Ga7P2N2Sb3 (space group R3m, rhombohedral) was studied in PET-OMat-S (machine-learned potential), where its E_f equals 0.0 eV per atom.